Simulation summary

According to r2SCAN+rVV10, the band of the antisymmetric C-H stretch of CH3 bonded to C (4 modes per cell) at the reacting site after the step ZnEt* → Zn* + Et* (earlier: ZnEt2 dissociates at its bond to Et) on pristine Ir(111) (computational cell 1.0 nm² in area) (remark: noisy force constants; the product may have lower forms) has a bond-projected interatomic force constant in Cartesian coordinates of 28.2 eV/Å².
According to optB88-vdW//rev-vdW-DF2, Cp/Al-terminated NiAl(100) (slab area 1.0 × 10⁻¹⁴ cm² per cell) (remark: not checked against measurements) has a mean energy of formation per adsorbate from CH4(g) and H2(g) at 1.0 per nm² of 3.65 eV, a mean energy of formation per adsorbate from CH4(g) and H2(g) at 2.0 per nm² of 3.70 eV, a mean energy of formation per adsorbate from CH4(g) and H2(g) at 3.0 per nm² of 3.74 eV and a mean energy of formation per adsorbate from CH4(g) and H2(g) at 4.0 per nm² of 4.40 eV.
According to DFT (PBEsol), RuSi in Pm-3m (in uniaxial strain normal to (111), lateral lattice held) has a true stress at 1.2% elongation of 4.29 GPa, a true stress at 3% elongation of 10.1 GPa and a true stress at 6% elongation of 17.8 GPa.
At the r2SCAN meta-GGA level, Mn at the Σ11 (332)[1-10] symmetric tilt grain boundary in bcc Mo (substituting for Mo, 4.3 solute atoms per nm²) (remark: the functionals differ on the solute's moment) shows a Mn solute magnetic moment of 2.68 μ_B.
According to TASK, interstitial oxygen close to the interface of amorphous Al2O3 with the (001) face of In2O3 in the bixbyite structure (z = 0.4 Å into a-Al2O3 (z = 0 at interface 2), bonding neighbors: q = +2, 2 Al + 1 In, and q = -2, 4 Al) (remark: one site in one model; shallow levels aren't counted; the defect moves or rebonds away from this site; its depth differs with its charge) has an equilibrium charge state (EF at the VBM of bixbyite-phase In2O3) of 1 e and an energetically favored defect charge for a Fermi energy at the bottom of the bixbyite In2O3 conduction band of -2 e.
According to r2SCAN on r2SCAN+rVV10 geometries, a surface Al atom (bonded to 7 Al, and to C of the adsorbate; 0.3 Å above the adsorbate-free surface's top heavy atom) beside the adsorbed product of the step RuCp2 → Ru(C5H5)* + C5H5* on bare Al(111) surface (θ = 0.91 nm⁻²) (remark: the product may have lower forms) has a net Bader charge of the aluminum atom in the ground state of 0.52 e and an atoms-in-molecules (AIM) charge on Al with the core vacancy present and its charge counted of -0.81 e.
According to PBEsol on HSE06+D3(BJ) geometries, an O vacancy (charge +2; 5.2 Å into the amorphous HfO2 from the interface; nearest its centre are O at 1.9 Å, O at 2.0 Å and O at 2.3 Å) in a stack of amorphous HfO2 film on a monolayer of WS2 (remark: atoms' shifts narrowly missed their lab check; one small model of the interface; includes a wider rearrangement of the stack) has a defect-induced initial-state Hf 4f core-level shift for one atom 3.5 Å from the defect center of 0.14 eV, a defect-induced O 1s XPS binding energy shift in the initial-state approximation for the one atom of the lower-valued of 2 types located 3.6 Å from the center of the defect of 0.20 eV, a defect-induced initial-state O 1s binding-energy shift for one atom 3.6 Å from the defect center (higher-valued of 2 site types at that distance) of 0.48 eV, a defect-induced O 1s XPS binding energy shift in the initial-state approximation for the one atom of the lower-valued of 2 types located 3.8 Å from the center of the defect of 0.27 eV and a defect-induced initial-state O 1s binding-energy shift for one atom 3.8 Å from the defect center (higher-valued of 2 site types at that distance) of 0.72 eV.
According to LAK on r2SCAN geometries, an O atom (bonded to 1 In and 2 Ga; 3.28 Å from the defect) at an O vacancy holding one H (charge -1; as H on metal; the missing O was bonded to 3 Ga; nearest metals Ga at 1.6 Å, Ga at 2.1 Å, Ga at 2.9 Å, In at 3.1 Å and In at 3.4 Å) in amorphous indium gallium oxide with an atomic In:Ga ratio of 1:2 (remark: such values missed their lab check; a learned potential made the glass; metals trap two of the electrons, and in HSE06 such forms are almost never as stable as charge +1; includes a lasting rearrangement of the glass) has a C_Q (e²qQ/h) of ¹⁷O of 3.82 MHz.
At the RPBE ΔSCF on r2SCAN+rVV10 geometries level, a surface Ru atom (bonded to 9 Ru, and to 2 C of the adsorbate; 0.1 Å above the adsorbate-free surface's top heavy atom; one of 2 alike) beside intact adsorbed HfCp2Cl2 on bare Ru(0001) surface (θ = 0.99 nm⁻²) (remark: its lab check passed, but had no case like this; partly dissociated, with a bond stretched by over 18%) shows a Ru 3d5/2 core-level binding energy (CLBE, Fermi-level reference, aligned to one measured peak) of 279.74 eV and an EB(Ru 3d5/2) − EB(substrate Ru 3d5/2) of -0.25 eV.
According to RPBE//r2SCAN+rVV10, the reaction Ga(CH3)2* → GaCH3* + CH3* (decomposition of an adsorbed fragment; the group's CH3 moves to a surface In atom that is bonded to its site, and its Ga atom bonds to a surface P atom that is two bonds from its site) at two bonded surface atoms (In-CH3 and P-Ga(CH3)2) on otherwise clean (110)-oriented InP surface (slab model with a 1.47 nm² lateral cell) (remark: r2SCAN+rVV10 missed its lab check on barriers) has an activation energy barrier (Ea) of 0.81 eV and a reverse barrier of 0.34 eV.
At the r2SCAN meta-GGA level, an iron dopant on an aluminum site in rhombohedral LaAlO3 (total spin moment of 4 μB in the +1 charge state and 5 μB in the 0 charge state) shows a configuration coordinate displacement ΔQ for the +1/0 transition of 1.96 amu^½ Å and a ΔR_max between charge states +1 and 0 of 0.12 Å.
According to PBEsol on r2SCAN+rVV10 geometries, perovskite BaZrO3 with 1 Y for Zr and 1 interstitial H in 8 formula units (lowest arrangement found, stress-free, space group P1, pseudocubic axes a ≤ b ≤ c) (remark: not checked against measurements) has an a-axis Born effective charge averaged over the Y atoms of 4.45 e, a mean Born effective charge Z*bb of Y of 3.92 e, a mean Born effective charge Z*cc of Y of 4.67 e, an a-axis Born effective charge averaged over the O atoms of -2.86 e, a mean Born effective charge Z*bb of O of -2.80 e and a mean Born effective charge Z*cc of O of -2.88 e.
According to PBE0-D3(BJ)/SMD//B3LYP-D4, the aqueous cleavage of the Zn-S bond of Zn(OH)(H2O)2-SH (a cluster model of ZnS) by HCl (3 further explicit waters, etchant at 1 mol/L, its parts already together, a path on which the metal first binds the new group) (remark: this method missed its lab check; the change with temperature is unreliable; the metal has fewer neighbors than in many solids, so may react far more easily than its film; the metal may hold too few waters; ωB97M-V's barriers on metals are below measured ones) has a log10 of the reaction rate per bond in 1/s from the Eyring equation at 80 °C with the preassociated etchant complex at 1 M of 3.2.
According to RPBE on r2SCAN geometries, Hf on Ta's site in amorphous Ir45Ta55 (mean over sites) (remark: not checked against measurements; a learned potential made the glass; only 2 sites gave a value) has a site-substitution energy against elemental bulk Hf and Ta of 0.19 eV.
According to HSE06 on r2SCAN geometries, an O atom (bonded to 3 In and 1 Zn; 3.13 Å from the defect) at interstitial H (charge -1; as a hydroxyl; nearest metals Zn at 2.6 Å, In at 2.6 Å, In at 2.9 Å, In at 2.9 Å and In at 3.0 Å) in amorphous 2:1:2 indium-gallium-zinc oxide (remark: such values missed their lab check; a learned potential made the glass; it may ionize in a larger cell; metals trap two of the electrons, and in HSE06 such forms are almost never as stable as charge +1) has a C_Q (e²qQ/h) of ¹⁷O of 2.86 MHz.
According to HISS, Te on Si's site near the interface of pseudomorphic Si0.75Ge0.25 on Si(001) (2.0 Å on the Si side of interface 1, site bonded to 4 Si atoms) (remark: one site in one model; the same calculation in HSE06 missed its lab check) has a disproportionation energy U_eff for 2 D^q → D^(q+1) + D^(q−1), q = +1 of 0.27 eV.
According to harmonic transition-state theory on optB88-vdW//rev-vdW-DF2, transfer of a N(CH3)2 ligand from adsorbed Al(N(CH3)2)2(EtCp) to the Al-terminated Ni2Al3(10-11) surface, leaving Al(N(CH3)2)(EtCp)* (remark: the same calculation in rev-vdW-DF2 missed its lab check on barriers; the barrier may be far too high, as the path may not begin at the reactant's lowest pose) has a lg(k_rev/s⁻¹) at 300 °C, site-normalised, unit coverages of 3.2 and a reactive sticking coefficient at 300 °C (log10) of 0.0.
At the r2SCAN ΔSCF on r2SCAN+rVV10 geometries level, a surface Zr atom (bonded to 5 O, and to S of the adsorbate; 0.8 Å below the adsorbate-free surface's top heavy atom) beside reacted EtSH (split into C2H5S (on Zr) and H (on O)) on clean (001)-oriented monoclinic ZrO2 surface (θ = 0.93 nm⁻²) (remark: its lab check passed, but had no case like this; the surface is metastable, as it has a lower form; its calibration, in a metal, may not carry over; other products may be lower; less sure for a transition metal in a compound) shows a Zr 3d5/2 core-level binding energy (CLBE, from the surface's pre-adsorption vacuum level, aligned to one measured peak) of 187.02 eV.
At the rev-vdW-DF2//r2SCAN+rVV10 level, the reaction CH3* + H* → CH4(g) (recombinative desorption) at two bonded surface atoms (Ga-CH3 and N-H) on biaxially strained GaN(10-10) (−1.5% in plane, otherwise clean) (slab model with a 1.28 nm² lateral cell) (remark: r2SCAN+rVV10 missed its lab check on barriers) shows an activation energy barrier (Ea) of 2.37 eV and a reverse barrier from the adsorbed products of 1.03 eV.
At the r2SCAN+rVV10 level, the reaction O-H* + Al(iPr)3 → O-Al(iPr)2* + C3H8 (first ligand exchange) on hydroxylated α-Al2O3(0001) (15.3 bridging OH nm⁻²) (simulation box cross-sectional area: 1.37 nm2) shows a zero-point correction to the adsorption energy of the unreacted molecule of -0.01 eV and a ΔE_ZPE of reaction, separated products minus separated reactants of 0.02 eV.
At the RPBE//rev-vdW-DF2 level, the reaction Ni(CH2CHCH2)(Cp)* → Ni(CH2CHCH2)* + (Cp)* on Si-terminated NiSi2(111) precovered with 2.6 N(CH3)2 per nm² (slab area 1.15 × 10⁻¹⁴ cm² per cell) shows an apparent activation barrier, referenced to the gas-phase reactant of 1.30 eV.
At the r2SCAN-D4/SMD//B3LYP-D4 level, the aqueous cleavage of the Si-O bond of SiF3-OSi(OH)3 (a cluster model of SiO2) by water (helped by F⁻) (3 further explicit waters, etchant at 1 mol/L, associative path) (remark: this method missed its lab check) shows a product-complex free energy at 25 °C, referenced to the free reactants of -26.7 kJ mol⁻¹.
According to ωB97M-V/C-PCM//B3LYP-D4, the aqueous cleavage of the Ga-As bond of Ga(OH)2(H2O)-AsH2 (a cluster model of GaAs) by HF (2 further explicit waters, etchant at 1 mol/L, a path on which the metal first binds the new group) (remark: this method missed its lab check; in ωB97M-V/SMD it lies below a neighboring minimum, so is no barrier from that side; includes the metal's uptake of water; the metal may hold too few waters) has a ΔG(separated reactants → Ga-As cleavage TS3) at 25 °C of -7.3 kJ mol⁻¹.
At the r2SCAN+rVV10 level, CaTiO3 in the perovskite structure with 4 Ba and 4 Zr substituting for Ca and Ti, respectively, per 8 f.u. (single stress-free SQS cell, P1) (remark: not checked against measurements) shows an average bond length at the Ca sites of 2.526 Å, a shortest nearest-neighbour bond length at Ca sites of 2.344 Å, an effective number of nearest neighbors around Ca of 7.4, a largest deviation of Ca from its ideal lattice site of 0.62 Å, an average bond length at the Ba sites of 2.812 Å and a shortest nearest-neighbour bond length at Ba sites of 2.614 Å.